First-principles data

one-shot HSE06 on r2SCAN+rVV10 orbitals and geometries gives a vacuum-separated Hf₀.₅Zr₀.₅O₂ (110) slab containing 8 cation layers and constructed from the monoclinic structure (space group P21/c) (alternating Hf/Zr layers, coverage of 2 H₂O per 38 Å² surface cell on each side) (remark: this method missed its lab check; sensitive to the arrangement of H; the k-mesh can miss a band edge) an average bulk-referenced IP of the two surfaces of 6.54 eV.
r2SCAN+rVV10 gives a substrate-free ZrO₂ film 7 cation layers thick, cut parallel to the (101) plane of the non-polar Pbcn crystal (clean slab, indexed to a 5.0 × 5.6 × 5.2 Å bulk cell) (remark: the same calculation in HSE06 missed its lab check; the Pbcn crystal isn't quite a minimum; the k-mesh can miss a band edge) an ionization energy from the bulk VBM at the surface with the higher vacuum level of 6.78 eV and an ionisation potential from the bulk valence band maximum at the lower-vacuum-level face of 6.18 eV.
HSE06 on r2SCAN+rVV10 geometries predicts that a polar o-phase (Pca21) HfO₂ (100) film with 6 layers of metal ions and vacuum on both sides (bulk P along [001], NH-substituted surfaces (2 O replaced per 25 Å² on each)) (remark: not checked against measurements; sensitive to the arrangement of H; the k-mesh can miss a band edge) has an ionisation energy (mean of both faces) of 5.95 eV, an Eea averaged over the two sides of 1.60 eV and a calculated band gap (counting any surface states) of 4.34 eV.
r2SCAN+rVV10 predicts that the 4-cation-layer rutile (P42/mnm) TiO₂(101) slab in vacuum (bare surfaces) (remark: not checked against measurements; the k-mesh can miss a band edge) has an ionisation energy (mean of both faces) of 7.03 eV, an Eea averaged over the two sides of 4.51 eV and a calculated band gap (counting any surface states) of 2.51 eV.